Computed values

| Crystal | Symmetry | System | observed | Functional | Remark | Result |
|---|---|---|---|---|---|---|
| cubic Ba2AlNbO6 (barium aluminum niobate) | No. 225 | - | - | N12-SX | - | computed smallest direct gap 4.761 eV |
| orthorhombic CdHg3Se2Te2 | No. 35 | - | - | revPBE0 | doubtful: the run may have ended in a false, metastable or unconverged electronic or spin state | computed smallest direct gap 0.479 eV |
| Hf3ZrO8 | P2/m | - | - | LDA | - | computed smallest direct gap 3.634 eV |
| Ba2CdWO6 | I4/m | at 6 GPa | - | HSE06 | - | computed smallest direct gap 4.937 eV |
| triclinic NbS2F2 | No. 2 | - | - | HSE06+D3(BJ) | - | computed smallest direct gap 2.736 eV; hole mass (harmonic mean over directions) 3.454 m_e; shear modulus (Hill average) 26.18 GPa; Young's modulus (Hill average) 66.22 GPa; Poisson's ratio (Hill average) 0.265 |
| hexagonal NaSe (sodium diselenide) | No. 194 | - | - | HSE06 | - | computed smallest direct gap 1.502 eV |
| CuAgHgSnS4 | I-4 | - | - | B3PW91 | - | computed smallest direct gap 1.048 eV |
| rhombohedral Pb3MgS4 | No. 166 | - | - | mBJ | - | computed smallest direct gap 1.505 eV |
| tetragonal LiCa2PO | No. 123 | - | - | r2SCAN50 | - | computed smallest direct gap 3.498 eV |
| Ga2PBi | P-4m2 | on the lattice of Ga2PSb | - | HSE06 | - | computed smallest direct gap 0.190 eV |
| hexagonal Cs3AsO4 (cesium arsenate) | No. 173 | - | - | GAM | - | computed smallest direct gap 2.217 eV |
| In2Al5Sb7 | I-4m2 | - | - | HSE06 | - | computed smallest direct gap 1.576 eV |
| trigonal La5YO9 | No. 156 | - | - | PBEsol | - | computed smallest direct gap 3.760 eV |
| orthorhombic AlNbO4 (aluminum niobate) | No. 65 | +3% [100] uniaxial strain | - | LDA | - | computed smallest direct gap 1.314 eV |
| tetragonal Sr2SnO3F2 | No. 129 | - | - | PBEsol+U | - | computed smallest direct gap 2.413 eV |
| orthorhombic ordered In0.75Ga0.25Te | No. 63 | - | - | optB86b-vdW | doubtful: the gap is so narrow that the bands may be crossed or inverted | computed smallest direct gap 0.062 eV |
| tetragonal GeSi2 | No. 141 | - | - | TPSSh | - | computed smallest direct gap 1.020 eV |
| orthorhombic SeO2 (selenium dioxide) | No. 26 | +3% [010] uniaxial strain | - | HSE06+D3 | - | computed smallest direct gap 5.559 eV |
| trigonal HgZn7S6Te2 | No. 156 | under biaxial strain of +3% in the (0001) plane, other dimensions fixed | - | WC | - | computed smallest direct gap 0.261 eV |
| rhombohedral ordered AlAs0.5Sb0.5 | No. 160 | +1% [11-20] uniaxial strain | - | CAM-B3LYP | - | computed smallest direct gap 3.722 eV |
| rhombohedral NaYSSe | No. 160 | - | - | r2SCAN | - | computed smallest direct gap 3.244 eV |
| monoclinic CsRb2InBr4 | No. 10 | - | - | TASK | - | computed smallest direct gap 5.034 eV |
| chalcopyrite-type zinc tin phosphide | - | +0.8% equibiaxial strain in (100) | unstrained ZnSnP2 (chalcopyrite, I-42d): band gap = 1.45 eV | HSE06 | - | computed smallest direct gap 1.573 eV |
| tetragonal BaScSiF | No. 129 | - | - | HSE06 | - | computed smallest direct gap 1.400 eV; shear modulus (Hill average) 24.42 GPa; Young's modulus (Hill average) 61.69 GPa; elastic constant C11 93.95 GPa; elastic constant C12 21.33 GPa; elastic constant C13 30.34 GPa |